Relaxed structures from a DFT study of GaMe3 adsorbed on GaAs(100)-(2×2), ending in As-S pairs

They can include metastable forms and reference structures, such as a clean host or a free molecule. Learned potentials proposed many of the starting structures, and made any amorphous part.

A slab (As36C3Ga33H13S4), relaxed in r2SCAN+rVV10 with the first 36 atoms held:
89
Lattice="11.2952 0 0 0 11.2952 0 0 0 34" pbc="T T F"
H 3.928 4 5
H 10.191 4.471 5
H 9.575 9.648 5
H 4.544 10.119 5
As 6.583 0.917 6.046
As 1.889 1.906 6.046
As 0.935 6.565 6.046
As 7.536 7.554 6.046
As 3.643 3.648 6.442
As 10.476 4.823 6.442
As 9.291 9.296 6.442
As 4.828 10.471 6.442
Ga 2.82 0.202 7.57
Ga 5.652 2.622 7.57
Ga 0.201 2.829 7.589
Ga 2.623 5.642 7.589
Ga 8.467 5.849 7.57
Ga 0.004 8.27 7.57
Ga 5.848 8.477 7.589
Ga 8.271 11.29 7.589
As 9.883 1.412 8.9
As 7.059 4.236 8.859
As 4.236 7.059 8.9
As 1.412 9.883 8.859
As 4.236 1.412 9.121
As 9.883 7.059 9.121
As 1.412 4.236 9.159
As 7.059 9.883 9.159
Ga 0 0 10.432
Ga 5.648 0 10.432
Ga 2.824 2.824 10.432
Ga 8.471 2.824 10.432
Ga 0 5.648 10.432
Ga 5.648 5.648 10.432
Ga 2.824 8.471 10.432
Ga 8.471 8.471 10.432
As 1.456 1.359 11.848
As 7.015 1.463 11.845
As 4.299 4.179 11.841
As 9.82 4.291 11.841
As 7.102 7.009 11.844
As 1.37 7.112 11.845
As 9.948 9.828 11.841
As 4.17 9.941 11.846
Ga 11.271 2.824 13.089
Ga 2.85 5.649 13.089
Ga 5.624 8.471 13.091
Ga 8.493 11.293 13.089
Ga 5.658 2.834 13.421
Ga 8.457 5.635 13.416
Ga 0.017 8.488 13.42
Ga 2.808 11.284 13.431
As 9.882 1.412 14.431
As 1.412 4.237 14.396
As 4.241 7.054 14.434
As 7.064 9.878 14.399
As 4.236 1.412 14.913
As 7.053 4.239 14.928
As 9.881 7.066 14.89
As 1.412 9.883 14.949
Ga 0.254 5.58 16.037
Ga 11.176 0.229 16.085
Ga 8.538 2.57 16.065
Ga 2.595 2.944 16.058
Ga 5.54 5.876 16.093
Ga 2.943 8.239 16.083
Ga 8.243 8.581 16.067
Ga 5.879 11.174 16.057
S 10.438 3.689 17.175
S 3.694 4.772 17.232
S 4.786 9.341 17.226
S 9.337 10.417 17.232
As 7.684 0.765 17.588
As 0.793 2.045 17.588
As 2.045 6.419 17.588
As 6.439 7.694 17.596
H 7.231 4.478 18.02
H 9.615 6.893 17.963
C 9.843 6.641 19.004
C 7.517 4.264 19.055
H 10.889 6.89 19.196
H 7.3 3.213 19.261
Ga 9.404 4.752 19.419
H 9.225 7.296 19.627
H 6.863 4.869 19.691
H 10.291 2.675 20.649
H 0.236 3.939 20.611
C 10.463 3.75 20.729
H 10.182 4.056 21.741

A slab (As36C3Ga33H13S4), relaxed in r2SCAN+rVV10 with the first 36 atoms held:
89
Lattice="11.2952 0 0 0 11.2952 0 0 0 34" pbc="T T F"
H 3.928 4 5
H 10.191 4.471 5
H 9.575 9.648 5
H 4.544 10.119 5
As 6.583 0.917 6.046
As 1.889 1.906 6.046
As 0.935 6.565 6.046
As 7.536 7.554 6.046
As 3.643 3.648 6.442
As 10.476 4.823 6.442
As 9.291 9.296 6.442
As 4.828 10.471 6.442
Ga 2.82 0.202 7.57
Ga 5.652 2.622 7.57
Ga 0.201 2.829 7.589
Ga 2.623 5.642 7.589
Ga 8.467 5.849 7.57
Ga 0.004 8.27 7.57
Ga 5.848 8.477 7.589
Ga 8.271 11.29 7.589
As 9.883 1.412 8.9
As 7.059 4.236 8.859
As 4.236 7.059 8.9
As 1.412 9.883 8.859
As 4.236 1.412 9.121
As 9.883 7.059 9.121
As 1.412 4.236 9.159
As 7.059 9.883 9.159
Ga 0 0 10.432
Ga 5.648 0 10.432
Ga 2.824 2.824 10.432
Ga 8.471 2.824 10.432
Ga 0 5.648 10.432
Ga 5.648 5.648 10.432
Ga 2.824 8.471 10.432
Ga 8.471 8.471 10.432
As 1.456 1.359 11.848
As 7.015 1.463 11.845
As 4.299 4.179 11.841
As 9.82 4.291 11.841
As 7.102 7.009 11.844
As 1.37 7.112 11.845
As 9.948 9.828 11.841
As 4.17 9.941 11.846
Ga 11.271 2.824 13.089
Ga 2.85 5.649 13.089
Ga 5.624 8.471 13.092
Ga 8.493 11.293 13.089
Ga 5.658 2.834 13.421
Ga 8.457 5.635 13.416
Ga 0.017 8.488 13.421
Ga 2.808 11.283 13.431
As 9.882 1.411 14.431
As 1.413 4.237 14.396
As 4.241 7.055 14.434
As 7.065 9.877 14.399
As 4.236 1.412 14.913
As 7.053 4.238 14.928
As 9.881 7.066 14.891
As 1.412 9.883 14.949
Ga 0.254 5.58 16.038
Ga 11.176 0.229 16.085
Ga 8.538 2.57 16.064
Ga 2.595 2.944 16.059
Ga 5.54 5.876 16.093
Ga 2.944 8.239 16.083
Ga 8.243 8.58 16.067
Ga 5.879 11.174 16.057
S 10.438 3.689 17.175
S 3.694 4.772 17.232
S 4.786 9.341 17.226
S 9.338 10.417 17.233
As 7.685 0.765 17.588
As 0.793 2.044 17.588
As 2.046 6.419 17.589
As 6.439 7.693 17.596
H 7.231 4.49 18.011
H 9.629 6.893 17.973
C 7.512 4.269 19.046
C 9.849 6.635 19.015
H 7.29 3.219 19.246
H 10.895 6.879 19.214
Ga 9.4 4.747 19.419
H 9.231 7.291 19.636
H 6.859 4.874 19.683
H 10.271 2.656 20.637
H 0.221 3.916 20.622
C 10.446 3.73 20.729
H 10.157 4.027 21.741

A slab (As36C3Ga33H13S4), relaxed in r2SCAN+rVV10 with the first 36 atoms held:
89
Lattice="11.2952 0 0 0 11.2952 0 0 0 34" pbc="T T F"
H 3.928 4 5
H 10.191 4.471 5
H 9.575 9.648 5
H 4.544 10.119 5
As 6.583 0.917 6.046
As 1.889 1.906 6.046
As 0.935 6.565 6.046
As 7.536 7.554 6.046
As 3.643 3.648 6.442
As 10.476 4.823 6.442
As 9.291 9.296 6.442
As 4.828 10.471 6.442
Ga 2.82 0.202 7.57
Ga 5.652 2.622 7.57
Ga 0.201 2.829 7.589
Ga 2.623 5.642 7.589
Ga 8.467 5.849 7.57
Ga 0.004 8.27 7.57
Ga 5.848 8.477 7.589
Ga 8.271 11.29 7.589
As 9.883 1.412 8.9
As 7.059 4.236 8.859
As 4.236 7.059 8.9
As 1.412 9.883 8.859
As 4.236 1.412 9.121
As 9.883 7.059 9.121
As 1.412 4.236 9.159
As 7.059 9.883 9.159
Ga 0 0 10.432
Ga 5.648 0 10.432
Ga 2.824 2.824 10.432
Ga 8.471 2.824 10.432
Ga 0 5.648 10.432
Ga 5.648 5.648 10.432
Ga 2.824 8.471 10.432
Ga 8.471 8.471 10.432
As 1.456 1.361 11.84
As 7.014 1.466 11.848
As 4.301 4.179 11.846
As 9.817 4.292 11.845
As 7.103 7.007 11.841
As 1.37 7.11 11.844
As 9.946 9.828 11.841
As 4.172 9.941 11.845
Ga 8.494 0.001 13.09
Ga 11.271 2.817 13.086
Ga 2.846 5.649 13.091
Ga 5.63 8.471 13.086
Ga 5.661 2.837 13.432
Ga 8.447 5.636 13.422
Ga 0.015 8.483 13.416
Ga 2.808 11.292 13.421
As 9.888 1.405 14.433
As 1.413 4.227 14.394
As 4.244 7.058 14.429
As 7.065 9.878 14.398
As 4.231 1.417 14.916
As 9.873 7.065 14.891
As 1.406 9.894 14.927
As 7.054 4.24 14.953
Ga 0.181 5.507 16.025
Ga 5.883 11.184 16.049
Ga 11.18 0.226 16.097
Ga 8.582 2.587 16.075
Ga 2.582 2.94 16.072
Ga 5.531 5.889 16.099
Ga 2.962 8.29 16.052
Ga 8.244 8.587 16.071
S 10.428 3.687 17.231
S 4.792 9.348 17.231
S 9.328 10.428 17.244
S 3.659 4.802 17.256
As 1.999 6.459 17.473
As 7.677 0.78 17.578
As 0.785 2.039 17.596
As 6.445 7.701 17.598
H 10.117 7.333 18.041
H 1.075 9.608 18.048
C 10.285 7.081 19.093
C 1.345 9.435 19.094
H 10.077 6.02 19.238
H 2.41 9.634 19.222
Ga 0.808 7.616 19.691
H 9.557 7.658 19.674
H 0.784 10.163 19.689
H 1.466 5.708 21.279
C 1.639 6.785 21.258
H 2.715 6.966 21.283
H 1.21 7.208 22.17

A slab (As36C3Ga33H13S4), relaxed in r2SCAN+rVV10 with the first 36 atoms held:
89
Lattice="11.2952 0 0 0 11.2952 0 0 0 34" pbc="T T F"
H 3.928 4 5
H 10.191 4.471 5
H 9.575 9.648 5
H 4.544 10.119 5
As 6.583 0.917 6.046
As 1.889 1.906 6.046
As 0.935 6.565 6.046
As 7.536 7.554 6.046
As 3.643 3.648 6.442
As 10.476 4.823 6.442
As 9.291 9.296 6.442
As 4.828 10.471 6.442
Ga 2.82 0.202 7.57
Ga 5.652 2.622 7.57
Ga 0.201 2.829 7.589
Ga 2.623 5.642 7.589
Ga 8.467 5.849 7.57
Ga 0.004 8.27 7.57
Ga 5.848 8.477 7.589
Ga 8.271 11.29 7.589
As 9.883 1.412 8.9
As 7.059 4.236 8.859
As 4.236 7.059 8.9
As 1.412 9.883 8.859
As 4.236 1.412 9.121
As 9.883 7.059 9.121
As 1.412 4.236 9.159
As 7.059 9.883 9.159
Ga 0 0 10.432
Ga 5.648 0 10.432
Ga 2.824 2.824 10.432
Ga 8.471 2.824 10.432
Ga 0 5.648 10.432
Ga 5.648 5.648 10.432
Ga 2.824 8.471 10.432
Ga 8.471 8.471 10.432
As 1.449 1.381 11.841
As 7.009 1.472 11.836
As 9.847 4.284 11.845
As 7.082 7.014 11.842
As 1.372 7.107 11.849
As 9.948 9.827 11.838
As 4.18 9.912 11.847
As 4.293 4.186 11.855
Ga 8.489 0.007 13.066
Ga 0.027 2.862 13.139
Ga 2.84 5.654 13.116
Ga 5.585 8.42 13.141
Ga 5.664 2.835 13.429
Ga 8.45 5.632 13.371
Ga 0.017 8.482 13.414
Ga 2.813 11.293 13.371
As 9.879 1.428 14.403
As 7.043 9.887 14.367
As 1.469 4.255 14.507
As 4.214 7.001 14.542
As 4.227 1.378 14.867
As 7.096 4.246 14.903
As 9.838 7.066 14.852
As 1.406 9.931 14.889
Ga 11.176 0.25 16.038
Ga 8.575 2.596 16.05
Ga 0.113 5.54 16.046
Ga 8.222 8.592 16.011
Ga 5.877 11.191 16.023
Ga 2.701 2.911 16.136
Ga 2.932 8.361 16.072
Ga 5.561 5.772 16.161
S 10.432 3.676 17.239
S 4.807 9.345 17.239
S 9.31 10.448 17.187
S 4.228 4.235 17.375
As 7.663 0.796 17.549
As 1.623 6.838 17.514
As 0.796 2.014 17.562
As 6.472 7.689 17.56
H 11.123 8.612 17.976
C 0.455 7.985 18.606
Ga 3.025 5.435 19.07
H 11.121 7.35 19.229
H 1.077 8.614 19.241
H 4.379 7.594 19.64
H 0.868 4.092 19.666
C 1.86 4.227 20.095
C 4.244 6.606 20.078
H 2.318 3.243 20.207
H 5.227 6.145 20.187
H 1.748 4.663 21.091
H 3.815 6.729 21.076

The free adsorbate (C3GaH9), relaxed in r2SCAN+rVV10:
13
C3GaH9
Ga 0.002 -0.017 -0.01
C 0.599 1.76 -0.581
H -0.229 2.464 -0.669
H 1.055 1.677 -1.573
H 1.353 2.179 0.086
C 1.204 -1.15 1.045
H 2.242 -1.043 0.724
H 0.93 -2.205 1.009
H 1.163 -0.834 2.092
C -1.802 -0.627 -0.475
H -2.498 -0.292 0.3
H -2.146 -0.199 -1.418
H -1.875 -1.714 -0.53
